{"formula": "ordered Sn0.75Ge0.25", "sg": "#33", "case": "temperature: 300, bands: hse06, doping: 20", "xc": "Boltzmann transport with scattering in proportion to the density of states (r²SCAN's bands fitted to HSE06's, with spin-orbit coupling)", "Seebeck coefficient α with DOS-proportional scattering at an n-type carrier density of 10²⁰ cm⁻³ and 300 K [μV/K]": 5, "Seebeck coefficient at 300 K and a hole concentration of 10²⁰ cm⁻³ (scattering rate proportional to the DOS) [μV/K]": 43}
{"formula": "Ac2BiO2", "sg": "Cmce", "case": "temperature: 300, bands: hse06, doping: 20", "xc": "Boltzmann transport with scattering in proportion to the density of states (r²SCAN's bands fitted to HSE06's, with spin-orbit coupling)", "Seebeck coefficient α with DOS-proportional scattering at an n-type carrier density of 10²⁰ cm⁻³ and 300 K [μV/K]": -200, "Seebeck coefficient at 300 K and a hole concentration of 10²⁰ cm⁻³ (scattering rate proportional to the DOS) [μV/K]": 160}
{"formula": "MoSiSe4", "sg": "#164", "case": "temperature: 300, bands: hse06, doping: 20", "xc": "Boltzmann transport with scattering in proportion to the density of states (r²SCAN's bands fitted to HSE06's, with spin-orbit coupling)", "Seebeck coefficient α with DOS-proportional scattering at an n-type carrier density of 10²⁰ cm⁻³ and 300 K [μV/K]": -93, "Seebeck coefficient at 300 K and a hole concentration of 10²⁰ cm⁻³ (scattering rate proportional to the DOS) [μV/K]": 84}